First-principles data

PBEsol run on Ba3LaRuZnO8 in Amm2 finished: ΔHf = -2.34 eV/atom
vdW-DF2 run on ScPS4 in P-1 finished: volume = 23.9 Å3/atom
vdW-DF3-opt2 run on NbW2 in P-3m1 finished: D(E) averaged from about 0.4 eV below to about 0.4 eV above EF = 0.490 states/eV per atom
rVV10 run on TaW3Se6Te2 in Pmm2, Fe_W center (site 2 of 3), sublattice concentration 1/6 finished: D(E) averaged from about 0.4 eV below to about 0.4 eV above EF = 0.427 states/eV per atom, spin polarisation in the vicinity of the Fermi level = 25.44 %, total spin moment per cell = 1.867 μ_B, largest single-site spin moment (m_max) = 2.051 μ_B
PBEsol run on HfZr5TiN7 in Cm, Cl_N center (site 2 of 7), sublattice concentration 1/21 finished: D(E) averaged from about 0.4 eV below to about 0.4 eV above EF = 0.351 states/eV per atom
HSEsol run on AgHgSCl in Pmma finished: calculated band gap Eg = 2.48 eV
LDA run on CdZnO2 in P-4m2, neutral Cd-on-Zn antisite, 32-atom cell finished: calculated E_LUMO − E_HOMO = 0.000 eV
PBEsol run on CuSbS2 in C2/c, (001) surface, 5.3 Å film finished: average nearest-neighbour interatomic distance = 2.324 Å, film thickness t from the outermost nuclear positions = 2.994 Å, shortest interatomic distance = 2.247 Å
HSE06 run on Rb2KCoH6 in Fm-3m, V_H^{0} center, 40-atom simulation cell finished: calculated max. energy gap near EF = 2.767 eV, calculated E_LUMO − E_HOMO = 2.767 eV, total spin moment per cell = 1 μ_B, largest single-site spin moment (m_max) = 0.850 μ_B
r2SCAN+SOC run on In3AlAs2Sb2 in P1, Sb_In^{0} center (site 2 of 3), 32-atom host supercell, chemical potentials taken from the elemental phases (remark: doubtful: it includes the strain energy of another functional's geometry) finished: E_form = 1.84 eV
PET-OMat-S (machine-learned potential) run on AuBS2 in P21 finished: Voigt–Reuss–Hill shear modulus = 27.26 GPa, modulus of elasticity (Hill average) = 69.52 GPa, largest normal-mode wavenumber at the simulation cell's Brillouin-zone center = 763.9 cm⁻¹, Poisson's ratio (Voigt–Reuss–Hill average) = 0.275, longitudinal sound velocity vl (polycrystalline) = 3.785 km/s, transverse sound velocity vt of the polycrystalline aggregate = 2.108 km/s
PBEsol run on La2AuCu, (110) surface slab, ~8 Å thick, indexed on the ordered crystal's axes, outermost Au replaced by Hg finished: electron work function = 3.11 eV